Relaxed structures from a DFT study of these cases:
- a 2-atom Ni cluster on α-cristobalite SiO2(101) with 2.4 OSiMe3 and 2.4 OH per nm²
- a single Ni adatom on α-cristobalite SiO2(101) with 2.4 OSiMe3 and 2.4 OH per nm²
- a 3-atom Ni cluster on α-cristobalite SiO2(101) with 2.4 OSiMe3 and 2.4 OH per nm²
- a 4-atom Ni cluster on α-cristobalite SiO2(101) with 2.4 OSiMe3 and 2.4 OH per nm²
- a 5-atom Ni cluster on α-cristobalite SiO2(101) with 2.4 OSiMe3 and 2.4 OH per nm²
- a 6-atom Ni cluster on α-cristobalite SiO2(101) with 2.4 OSiMe3 and 2.4 OH per nm²

They can include metastable forms and reference structures, such as a clean host or a free molecule. Learned potentials proposed many of the starting structures, and made any amorphous part.

A slab (C12H48Ni5O64Si36, net moment 4 μB), relaxed in PBEsol with the first 40 atoms held:
165
Lattice="12.8567 0 0 -2.0524 12.6918 0 0 0 30.6" pbc="T T F"
H 7.08 2.814 2
H 3.353 5.987 2
H -0.375 9.16 2
H 8.755 12.333 2
H 1.73 0.184 2.474
H 10.859 3.357 2.474
H 7.132 6.53 2.474
H 3.405 9.703 2.474
O 5.86 1.102 3.332
O 2.133 4.275 3.332
O 11.262 7.448 3.332
O 7.535 10.621 3.332
Si 6.589 2.542 3.355
Si 2.862 5.715 3.355
Si -0.866 8.888 3.355
Si 8.264 12.061 3.355
Si 2.254 0.294 3.843
O 9.266 0.518 3.774
Si 11.383 3.467 3.843
O 5.539 3.691 3.774
Si 7.656 6.64 3.843
O 1.812 6.864 3.774
Si 3.929 9.813 3.843
O 10.942 10.037 3.774
O 0 2.816 3.898
O 9.129 5.989 3.898
O 5.402 9.162 3.898
O 1.675 12.335 3.898
Si 5.232 0.017 4.345
O 2.383 1.84 4.29
Si 1.505 3.19 4.345
O 11.512 5.013 4.29
Si 10.634 6.363 4.345
O 7.785 8.186 4.29
Si 6.907 9.536 4.345
O 4.058 11.358 4.29
O 7.806 2.577 4.414
O 4.078 5.75 4.414
O 0.351 8.923 4.414
O 9.48 12.096 4.414
Si 9.106 1.722 4.848
Si 1.648 8.063 4.844
O 10.417 2.672 4.883
Si 5.379 4.889 4.858
O 6.685 5.849 4.882
O 2.957 9.02 4.885
Si 10.784 11.236 4.864
O -0.766 12.195 4.881
O 5.284 0.643 5.845
O 10.714 7.007 5.831
O 1.522 3.809 5.857
O 6.896 10.125 5.877
O 8.877 1.135 6.337
O 5.19 4.267 6.343
O 1.401 7.436 6.314
O 10.623 10.647 6.369
O 9.582 5.114 7.229
Si 10.256 6.585 7.324
O 2.154 11.479 7.335
Si 4.875 0.268 7.366
O 0.511 1.919 7.359
Si 1.134 3.414 7.384
O 5.788 8.317 7.428
Si 6.491 9.772 7.419
O 11.117 0.588 7.635
O 3.629 6.842 7.629
Si 2.15 7.479 7.747
Si 9.632 1.216 7.769
O 7.392 3.734 7.757
Si 5.89 4.344 7.807
O 9.143 7.636 7.845
O 3.758 1.296 7.926
O -0.067 10.136 7.861
Si -1.59 10.705 7.861
O 0.021 4.426 8.002
O 5.453 10.851 8.049
Si 12.55 0.909 8.332
O 9.77 2.738 8.323
Si 8.884 4.097 8.286
O 5.999 5.875 8.328
O 11.516 6.636 8.34
Si 5.05 7.199 8.344
O 2.294 9.015 8.263
Si 1.462 10.393 8.305
O 6.15 0.349 8.355
O 2.428 3.51 8.353
O 7.796 9.809 8.384
O -1.527 12.215 8.451
O 8.775 0.365 8.834
O 5.014 3.467 8.848
O 1.272 6.646 8.812
O 10.386 9.776 8.847
Si 3.649 2.591 8.905
Si -0.091 5.772 8.912
Si 9.031 8.883 8.879
Si 5.353 12.196 8.957
O 12.389 1.484 9.846
O 8.91 4.684 9.804
H 11.996 2.368 9.943
O 4.866 7.598 9.898
O 1.596 10.864 9.894
H 8.395 5.487 9.991
H 1.315 11.757 10.165
H 4.15 8.233 10.254
O 3.385 2.082 10.414
O 8.828 8.298 10.363
O -0.307 5.408 10.47
O 5.141 11.94 10.539
H 7.659 2.432 10.802
H 0.076 8.479 10.787
H 11.152 8.236 10.852
H 5.947 2.002 11.04
H 5.981 9.174 11.011
H 3.688 5.091 11.245
Ni 2.647 9.776 11.195
H 6.667 6.241 11.304
H 0.796 3.644 11.45
C -0.763 8.101 11.401
H 9.913 0.374 11.459
C 6.947 1.956 11.496
H 6.936 10.427 11.817
Si 7.468 0.211 11.886
Si 3.082 2.759 11.927
H 5.085 4.189 11.865
Si -0.387 6.346 11.864
Si 8.086 8.194 11.851
C 6.656 9.368 11.883
H 0.761 1.942 11.972
C 4.009 4.372 12.016
H 2.059 6.745 11.969
C 1.243 2.917 12.143
H 8.173 5.682 12.123
C 7.411 6.476 12.086
Ni 4.553 8.854 12.229
H -0.786 8.735 12.302
C 9.279 0.244 12.351
H 6.936 2.565 12.415
H 10.248 5.431 12.476
C 1.273 6.427 12.734
Ni 2.5 8.201 12.874
H 6.158 9.21 12.907
H 7.566 12.043 12.895
H 9.454 1.113 13.008
H 3.89 4.869 12.993
C 11.238 5.477 12.955
H 6.862 6.454 13.045
H 9.722 9.661 13.004
H 3.341 12.081 12.95
H 3.318 0.552 13.06
H 11.573 4.442 13.131
C 3.699 1.574 13.221
H 1.015 3.233 13.175
H 1.62 5.485 13.183
C 9.275 8.673 13.199
H 4.796 1.535 13.259
H 10.09 7.947 13.327
C 4.406 12.205 13.308
Ni 3.32 10.258 13.381
H 1.158 7.152 13.599
H 4.856 11.226 13.658
H 11.133 5.97 13.934
H 6.452 0.19 14.177
H 3.341 1.904 14.211
H 8.721 8.733 14.151
Ni 4.118 8.401 14.483

A slab (C12H48Ni5O64Si36, net moment 4 μB), relaxed in rev-vdW-DF2 with the first 40 atoms held:
165
Lattice="12.8567 0 0 -2.0524 12.6918 0 0 0 30.6" pbc="T T F"
H 7.08 2.814 2
H 3.353 5.987 2
H -0.375 9.16 2
H 8.755 12.333 2
H 1.73 0.184 2.474
H 10.859 3.357 2.474
H 7.132 6.53 2.474
H 3.405 9.703 2.474
O 5.86 1.102 3.332
O 2.133 4.275 3.332
O 11.262 7.448 3.332
O 7.535 10.621 3.332
Si 6.589 2.542 3.355
Si 2.862 5.715 3.355
Si -0.866 8.888 3.355
Si 8.264 12.061 3.355
Si 2.254 0.294 3.843
O 9.266 0.518 3.774
Si 11.383 3.467 3.843
O 5.539 3.691 3.774
Si 7.656 6.64 3.843
O 1.812 6.864 3.774
Si 3.929 9.813 3.843
O 10.942 10.037 3.774
O 0 2.816 3.898
O 9.129 5.989 3.898
O 5.402 9.162 3.898
O 1.675 12.335 3.898
Si 5.232 0.017 4.345
O 2.383 1.84 4.29
Si 1.505 3.19 4.345
O 11.512 5.013 4.29
Si 10.634 6.363 4.345
O 7.785 8.186 4.29
Si 6.907 9.536 4.345
O 4.058 11.358 4.29
O 7.806 2.577 4.414
O 4.078 5.75 4.414
O 0.351 8.923 4.414
O 9.48 12.096 4.414
Si 9.104 1.72 4.853
O 10.419 2.671 4.892
Si 5.377 4.885 4.865
O 6.686 5.849 4.892
Si 1.646 8.061 4.852
O 2.96 9.018 4.895
Si 10.781 11.232 4.871
O -0.765 12.193 4.892
O 5.284 0.657 5.843
O 10.726 7.014 5.829
O 1.528 3.82 5.856
O 6.889 10.134 5.881
O 8.87 1.119 6.338
O 5.186 4.247 6.346
O 1.387 7.429 6.322
O 10.601 10.628 6.37
O 9.562 5.116 7.208
O 0.486 1.918 7.333
Si 10.236 6.592 7.314
O 2.127 11.467 7.295
Si 4.844 0.264 7.353
Si 1.111 3.417 7.376
O 5.77 8.308 7.411
Si 6.463 9.774 7.42
O 11.11 0.55 7.647
O 3.612 6.816 7.639
Si 9.628 1.197 7.771
O 7.39 3.703 7.78
Si 5.885 4.318 7.815
Si 2.135 7.47 7.76
O 9.113 7.654 7.802
O -0.083 10.085 7.845
O 3.71 1.289 7.898
Si -1.6 10.681 7.862
O -0.014 4.436 7.971
O 5.408 10.843 8.054
Si 12.555 0.892 8.321
O 9.784 2.727 8.316
Si 8.893 4.088 8.28
O 5.999 5.858 8.328
Si 5.045 7.181 8.335
O 2.296 9.012 8.274
Si 1.445 10.387 8.289
O 6.106 0.35 8.365
O 2.391 3.51 8.373
O 11.478 6.641 8.359
O 7.757 9.811 8.409
O -1.501 12.204 8.43
O 8.749 0.358 8.83
O 4.989 3.444 8.846
O 1.246 6.644 8.825
Si 3.615 2.572 8.9
Si -0.121 5.765 8.911
Si 9 8.874 8.873
O 10.355 9.778 8.861
Si 5.316 12.198 8.961
O 12.405 1.47 9.839
O 8.942 4.698 9.795
O 4.866 7.593 9.892
O 1.553 10.914 9.865
H 11.97 2.332 9.955
H 8.469 5.53 9.97
H 1.226 11.801 10.109
H 4.15 8.218 10.225
O 8.798 8.226 10.338
O 3.359 2.043 10.408
O -0.33 5.371 10.466
O 5.119 11.971 10.552
H 7.692 2.471 10.697
H 0 8.425 10.73
H 11.088 8.184 10.83
H 5.963 9.272 10.94
H 5.986 2.056 10.971
H 3.497 5.119 11.066
H 9.96 0.357 11.337
H 6.615 6.244 11.269
Ni 2.584 9.85 11.269
C 6.989 2.026 11.416
H 0.717 3.516 11.445
C -0.824 8.066 11.369
H 4.982 4.324 11.623
H 7.039 10.49 11.616
C 3.912 4.458 11.845
Si 8.03 8.204 11.825
C 6.673 9.469 11.771
Si 7.515 0.287 11.858
Si 3.066 2.792 11.897
Si -0.458 6.308 11.861
H 0.791 1.854 12.075
C 7.295 6.51 12.094
H 1.986 6.699 12.061
C 1.222 2.862 12.167
H 8.039 5.712 12.227
C 9.35 0.318 12.253
H 6.992 2.672 12.309
H -0.836 8.723 12.252
Ni 4.527 8.925 12.284
H 10.17 5.349 12.377
H 9.568 1.232 12.83
H 3.837 4.994 12.805
C 1.175 6.405 12.793
H 6.183 9.463 12.795
C 11.131 5.422 12.906
H 7.632 12.155 12.859
H 6.676 6.544 13.008
Ni 2.475 8.242 12.953
H 9.673 9.669 12.98
H 3.436 12.196 13.04
H 3.458 0.674 13.145
H 11.479 4.395 13.103
C 3.779 1.723 13.248
H 1.006 3.231 13.182
C 9.203 8.696 13.192
H 4.875 1.751 13.274
H 1.497 5.487 13.299
C 4.507 12.329 13.343
H 9.998 7.964 13.375
Ni 3.278 10.309 13.477
H 1.027 7.17 13.605
H 4.947 11.364 13.696
H 10.966 5.913 13.876
H 8.619 8.799 14.122
H 6.588 0.338 14.192
H 3.413 2.084 14.223
Ni 4.135 8.433 14.566

A slab (C12H48Ni6O64Si36, net moment 4 μB), relaxed in r2SCAN+rVV10 with the first 40 atoms held:
166
Lattice="12.8567 0 0 -2.0524 12.6918 0 0 0 30.6" pbc="T T F"
H 7.08 2.814 2
H 3.353 5.987 2
H -0.375 9.16 2
H 8.755 12.333 2
H 1.73 0.184 2.474
H 10.859 3.357 2.474
H 7.132 6.53 2.474
H 3.405 9.703 2.474
O 5.86 1.102 3.332
O 2.133 4.275 3.332
O 11.262 7.448 3.332
O 7.535 10.621 3.332
Si 6.589 2.542 3.355
Si 2.862 5.715 3.355
Si -0.866 8.888 3.355
Si 8.264 12.061 3.355
Si 2.254 0.294 3.843
O 9.266 0.518 3.774
Si 11.383 3.467 3.843
O 5.539 3.691 3.774
Si 7.656 6.64 3.843
O 1.812 6.864 3.774
Si 3.929 9.813 3.843
O 10.942 10.037 3.774
O 0 2.816 3.898
O 9.129 5.989 3.898
O 5.402 9.162 3.898
O 1.675 12.335 3.898
Si 5.232 0.017 4.345
O 2.383 1.84 4.29
Si 1.505 3.19 4.345
O 11.512 5.013 4.29
Si 10.634 6.363 4.345
O 7.785 8.186 4.29
Si 6.907 9.536 4.345
O 4.058 11.358 4.29
O 7.806 2.577 4.414
O 4.078 5.75 4.414
O 0.351 8.923 4.414
O 9.48 12.096 4.414
Si 9.107 1.723 4.836
Si 5.376 4.891 4.845
Si 1.652 8.066 4.844
Si 10.772 11.238 4.843
O 10.412 2.673 4.866
O 6.681 5.844 4.866
O 2.953 9.024 4.865
O -0.772 12.183 4.869
O 5.282 0.618 5.849
O 1.521 3.813 5.842
O 10.696 7.004 5.825
O 6.925 10.128 5.862
O 8.918 1.123 6.316
O 5.173 4.269 6.318
O 1.483 7.464 6.328
O 10.494 10.665 6.326
O 9.55 5.096 7.177
Si 4.827 0.217 7.345
O 0.505 1.884 7.283
Si 1.117 3.381 7.345
Si 10.224 6.56 7.302
O 5.841 8.262 7.344
O 2.102 11.439 7.285
Si 6.506 9.726 7.376
O -0.161 10.084 7.589
O 11.113 0.588 7.723
O 7.369 3.717 7.712
Si 9.624 1.204 7.763
Si 5.873 4.325 7.774
O 3.631 6.963 7.835
Si 2.127 7.529 7.809
O 9.126 7.607 7.845
Si -1.656 10.669 7.773
O 3.727 1.266 7.879
O -0.01 4.367 7.957
O 5.43 10.792 7.959
Si 8.855 4.085 8.235
Si 1.285 10.413 8.224
Si 12.594 0.889 8.305
O 9.724 2.723 8.308
O 2.403 3.471 8.314
O 5.974 5.843 8.306
O 11.482 6.566 8.309
O 6.086 0.258 8.358
Si 5.133 7.229 8.381
O 2.119 9.053 8.363
O 7.776 9.777 8.377
O -1.517 12.172 8.381
O 8.71 0.334 8.758
Si 3.633 2.562 8.845
O 4.996 3.426 8.783
O 1.229 6.592 8.753
O 10.357 9.76 8.795
Si -0.118 5.711 8.857
Si 9.014 8.857 8.869
Si 5.326 12.125 8.858
O 8.876 4.704 9.733
O 1.023 11.092 9.704
O 12.58 1.488 9.811
H 0.382 11.814 9.756
H 8.375 5.507 9.909
O 5.224 7.745 9.898
H 12.273 2.389 9.951
H -0.126 8.412 10.314
O 3.378 2.079 10.351
O -0.299 5.343 10.414
O 8.822 8.293 10.35
H 4.46 8.122 10.453
O 5.22 11.783 10.455
H 7.64 2.268 10.568
H 11.084 8.066 10.859
Ni 4.091 10.139 11.037
H 6.446 9.659 11.078
H 8.063 11.963 11.126
H 10.062 1.026 11.194
H 6.074 1.725 11.174
H 3.993 5.03 11.16
C -0.728 8.067 11.16
H 2.263 6.949 11.258
C 7.14 1.779 11.406
H 6.793 6.189 11.37
Ni 1.863 10.571 11.427
H 0.991 3.671 11.525
Si 7.838 0.085 11.726
C 9.705 0.117 11.682
H 5.352 4.033 11.667
Si -0.124 6.403 11.703
Si 3.269 2.748 11.867
C 4.315 4.288 11.897
Si 8.198 8.154 11.883
H -0.586 8.813 11.952
H 8.35 5.658 12.064
C 7.567 6.418 12.109
Ni 2.764 8.526 12.067
C 6.83 9.386 12.064
H 0.96 2.043 12.214
C 1.474 3.008 12.244
C 1.679 6.613 12.159
H 7.268 2.424 12.28
H 4.364 0.649 12.405
H 2.176 5.726 12.547
H 5.991 8.983 12.639
H 7.195 10.286 12.559
H 10.129 0.091 12.688
H 10.723 5.543 12.847
H 4.301 4.772 12.877
H 9.948 9.544 12.945
H 1.69 7.39 12.989
C 3.95 1.478 13.059
C 11.781 5.635 13.102
H 7.094 6.341 13.092
Ni 3.379 10.55 13.145
H 1.345 3.428 13.245
H 10.296 7.839 13.229
C 9.495 8.57 13.15
H -0.699 4.632 13.311
Ni 1.54 12.036 13.252
C 5.151 12.12 13.357
Ni 1.27 9.817 13.518
H 5.375 11.05 13.509
H 4.05 12.302 13.46
H 3.127 1.111 13.72
H 4.761 1.839 13.694
H -0.995 6.223 14.019
H 9.007 8.635 14.127
H 5.611 12.657 14.194

A slab (C12H48Ni6O64Si36, net moment 4 μB), relaxed in r2SCAN+rVV10 with the first 40 atoms held:
166
Lattice="12.8567 0 0 -2.0524 12.6918 0 0 0 30.6" pbc="T T F"
H 7.08 2.814 2
H 3.353 5.987 2
H -0.375 9.16 2
H 8.755 12.333 2
H 1.73 0.184 2.474
H 10.859 3.357 2.474
H 7.132 6.53 2.474
H 3.405 9.703 2.474
O 5.86 1.102 3.332
O 2.133 4.275 3.332
O 11.262 7.448 3.332
O 7.535 10.621 3.332
Si 6.589 2.542 3.355
Si 2.862 5.715 3.355
Si -0.866 8.888 3.355
Si 8.264 12.061 3.355
Si 2.254 0.294 3.843
O 9.266 0.518 3.774
Si 11.383 3.467 3.843
O 5.539 3.691 3.774
Si 7.656 6.64 3.843
O 1.812 6.864 3.774
Si 3.929 9.813 3.843
O 10.942 10.037 3.774
O 0 2.816 3.898
O 9.129 5.989 3.898
O 5.402 9.162 3.898
O 1.675 12.335 3.898
Si 5.232 0.017 4.345
O 2.383 1.84 4.29
Si 1.505 3.19 4.345
O 11.512 5.013 4.29
Si 10.634 6.363 4.345
O 7.785 8.186 4.29
Si 6.907 9.536 4.345
O 4.058 11.358 4.29
O 7.806 2.577 4.414
O 4.078 5.75 4.414
O 0.351 8.923 4.414
O 9.48 12.096 4.414
Si 9.102 1.722 4.833
Si 1.648 8.067 4.837
O 10.41 2.671 4.867
Si 5.376 4.891 4.852
O 6.68 5.848 4.865
O 2.956 9.015 4.866
Si 10.777 11.231 4.852
O -0.777 12.189 4.869
O 5.254 0.647 5.831
O 1.564 3.849 5.821
O 10.682 6.995 5.832
O 6.936 10.166 5.843
O 8.875 1.113 6.304
O 5.199 4.3 6.344
O 1.412 7.473 6.313
O 10.592 10.607 6.342
O 0.383 1.985 7.174
Si 4.787 0.266 7.331
Si 1.08 3.444 7.302
O 9.469 5.216 7.296
Si 10.222 6.646 7.339
O 5.852 8.32 7.319
O 2.07 11.483 7.279
Si 6.499 9.801 7.357
O 11.059 0.584 7.694
Si 9.577 1.224 7.748
O 3.621 6.941 7.652
Si 5.819 4.364 7.838
O -0.031 4.485 7.842
Si 2.127 7.544 7.756
O -0.108 10.108 7.844
Si -1.59 10.726 7.807
O 3.703 1.332 7.86
O 7.326 3.775 7.859
O 9.208 7.789 7.858
O 5.409 10.849 7.93
Si 12.548 0.943 8.187
O 9.725 2.76 8.226
O -1.498 12.281 8.248
O 6.071 0.331 8.307
O 2.298 3.464 8.346
Si 8.843 4.116 8.306
O 11.489 6.656 8.337
Si 5.073 7.274 8.278
O 2.249 9.062 8.298
Si 1.408 10.446 8.337
O 5.915 5.899 8.365
O 7.769 9.89 8.356
O 8.677 0.387 8.781
O 4.886 3.5 8.822
Si -0.107 5.768 8.828
O 1.243 6.657 8.767
Si 5.279 12.178 8.85
Si 3.55 2.581 8.889
Si 8.991 8.995 8.909
O 10.351 9.934 8.918
O 12.548 1.594 9.695
H 12.219 2.494 9.818
O 8.97 4.612 9.842
O 4.968 7.856 9.791
O 1.509 11.002 9.844
H 4.521 8.699 9.915
H 8.37 5.295 10.155
H 0.899 11.717 10.178
O -0.294 5.273 10.345
O 3.297 2.11 10.381
O 8.67 8.38 10.36
O 5.08 11.805 10.402
H 7.423 2.243 10.562
H -0.052 8.391 10.722
H 6.669 6.107 10.826
Ni 10.894 11.02 10.844
H 5.739 1.875 10.955
H 11.128 7.899 11
H 9.638 0.478 11.297
C 6.764 1.821 11.325
H 6.302 9.985 11.283
Ni 0.335 0.554 11.434
H 0.981 3.364 11.4
C -0.721 7.885 11.426
H 2.246 6.624 11.533
Si 7.276 0.085 11.748
Si 2.567 1.412 11.731
Si -0.157 6.143 11.769
C 7.191 6.349 11.756
Si 7.836 8.104 11.792
Ni 9.102 12.052 11.864
H 7.961 5.603 11.968
C 1.027 2.543 12.117
C 6.405 9.254 12.086
Ni 0.098 11.969 12.078
C 9.098 0.183 12.223
H -0.029 2.142 12.194
H 6.832 2.467 12.205
H 5.466 8.702 12.167
C 1.622 6.179 12.313
H -0.74 8.492 12.337
Ni 9.59 9.817 12.25
H 2.02 5.188 12.537
H 6.443 6.249 12.549
H 10.584 5.178 12.574
H 7.397 11.895 12.624
H 3.14 11.952 12.72
H 9.264 0.957 12.977
C 11.591 5.279 12.987
H 6.568 9.803 13.015
H 4.678 1.507 13.12
C 3.696 1.975 13.141
H 1.185 2.941 13.121
H 3.834 3.061 13.092
Ni 11.008 11.417 13.072
C 4.18 11.99 13.062
H 11.959 4.274 13.203
H 1.726 6.794 13.211
H 9.71 7.258 13.231
C 9.019 8.101 13.274
H 4.502 10.967 13.26
H 9.646 8.99 13.677
H 0.915 11.482 13.79
H 11.526 5.822 13.933
C -0.101 11.053 13.983
H 4.205 12.546 14.001
H 3.227 1.73 14.098
H 8.341 7.944 14.121
H 0.057 9.979 14.123
H -0.359 11.493 14.958

A slab (C12H48Ni6O64Si36, net moment 2 μB), relaxed in r2SCAN+rVV10 with the first 40 atoms held:
166
Lattice="12.8567 0 0 -2.0524 12.6918 0 0 0 30.6" pbc="T T F"
H 7.08 2.814 2
H 3.353 5.987 2
H -0.375 9.16 2
H 8.755 12.333 2
H 1.73 0.184 2.474
H 10.859 3.357 2.474
H 7.132 6.53 2.474
H 3.405 9.703 2.474
O 5.86 1.102 3.332
O 2.133 4.275 3.332
O 11.262 7.448 3.332
O 7.535 10.621 3.332
Si 6.589 2.542 3.355
Si 2.862 5.715 3.355
Si -0.866 8.888 3.355
Si 8.264 12.061 3.355
Si 2.254 0.294 3.843
O 9.266 0.518 3.774
Si 11.383 3.467 3.843
O 5.539 3.691 3.774
Si 7.656 6.64 3.843
O 1.812 6.864 3.774
Si 3.929 9.813 3.843
O 10.942 10.037 3.774
O 0 2.816 3.898
O 9.129 5.989 3.898
O 5.402 9.162 3.898
O 1.675 12.335 3.898
Si 5.232 0.017 4.345
O 2.383 1.84 4.29
Si 1.505 3.19 4.345
O 11.512 5.013 4.29
Si 10.634 6.363 4.345
O 7.785 8.186 4.29
Si 6.907 9.536 4.345
O 4.058 11.358 4.29
O 7.806 2.577 4.414
O 4.078 5.75 4.414
O 0.351 8.923 4.414
O 9.48 12.096 4.414
Si 9.105 1.725 4.821
Si 5.37 4.885 4.843
Si 10.779 11.241 4.846
O 10.408 2.678 4.865
O 6.677 5.838 4.866
Si 1.655 8.062 4.854
O 2.949 9.03 4.864
O -0.773 12.195 4.864
O 1.552 3.884 5.804
O 10.654 7.051 5.806
O 5.287 0.599 5.862
O 6.875 10.116 5.859
O 8.913 1.109 6.29
O 5.17 4.198 6.299
O 1.536 7.437 6.338
O 10.58 10.688 6.348
O 9.457 5.259 7.227
O 0.605 1.982 7.263
Si 1.159 3.497 7.314
Si 10.194 6.695 7.311
Si 4.935 0.326 7.417
Si 6.541 9.878 7.428
O 11.207 0.66 7.551
O -0.033 10.212 7.639
O 2.214 11.562 7.56
Si 9.724 1.276 7.667
O 7.389 3.672 7.677
Si 5.934 4.375 7.708
O 5.845 8.451 7.653
Si 2.198 7.528 7.819
Si -1.539 10.766 7.783
O 3.867 1.444 7.906
O 0.013 4.474 7.896
O 3.699 6.948 7.879
O 9.164 7.779 7.899
O 6.107 5.929 8.032
O 5.524 11.014 7.967
O 9.86 2.828 8.108
Si 12.64 0.981 8.228
Si 8.871 4.101 8.181
O 2.454 3.628 8.269
O 11.5 6.684 8.252
O 2.249 9.063 8.308
O 7.913 10.034 8.267
O 6.23 0.472 8.38
Si 1.4 10.424 8.366
O -1.456 12.286 8.366
Si 5.2 7.214 8.476
O 8.873 0.503 8.775
Si -0.132 5.807 8.818
O 1.241 6.655 8.791
O 10.487 9.874 8.832
Si 3.641 2.719 8.863
O 5.021 3.63 8.867
Si 9.074 9.082 8.864
Si 5.465 12.323 8.905
O 12.481 1.638 9.71
H 12.132 2.536 9.744
O 8.86 4.581 9.734
H 8.283 5.368 9.933
O 1.211 10.762 9.94
O 5.254 7.38 10.069
H 0.599 11.452 10.206
O -0.483 5.376 10.327
O 3.284 2.318 10.368
O 8.74 8.703 10.367
O 5.409 12.042 10.492
H 2.832 12.469 10.625
Ni 5.478 4.373 10.733
H 1.384 0.013 10.806
H 10.711 0.045 10.799
H 9.167 2.217 10.806
Ni 6.744 6.38 11.093
H 8.147 11.093 11.179
H 7.445 2.324 11.311
H 2.159 4.47 11.325
Ni 4.412 6.309 11.386
H 1.861 7.35 11.428
H 0.279 8.128 11.439
H 9.443 6.044 11.483
C 8.11 12.129 11.521
C 4.806 0.295 11.577
C 8.449 1.917 11.568
Si 8.402 0.026 11.695
H 5.679 0.943 11.677
Si 3.307 1.352 11.719
C 1.719 0.374 11.782
Ni 7.75 4.281 11.775
Si 0.108 5.675 11.845
C 0.885 7.361 11.927
Si 8.581 8.218 11.936
H 6.25 9.098 11.926
C 8.503 6.358 11.96
H 0.975 3.36 12.123
C 1.395 4.368 12.141
H 0.887 0.976 12.154
H 11.008 8.518 12.399
H 2.805 12.229 12.361
H 8.764 2.31 12.544
Ni 3.586 4.35 12.465
H -0.217 12.21 12.453
H 8.641 12.188 12.475
C 7.04 8.978 12.673
Ni 5.763 5.012 12.844
C 10.078 8.892 12.831
H 10.092 9.983 12.751
H 11.046 4.519 12.892
H 4.167 5.791 12.903
H 8.569 6.071 13.022
H 1.046 7.667 12.964
H 1.831 4.567 13.146
C 11.626 5.421 13.107
H 7.25 9.956 13.11
H 6.996 4.076 13.241
H 10.931 6.255 13.171
C 3.475 2.294 13.333
H 5.176 11.242 13.305
C 5.608 12.243 13.336
H 4.226 3.182 13.437
H 6.645 8.335 13.465
H 6.879 0.251 13.639
H 2.541 2.481 13.862
H 10.067 8.632 13.893
H 4.053 1.612 13.971
H -0.77 5.296 14.091
H 6.377 12.253 14.113
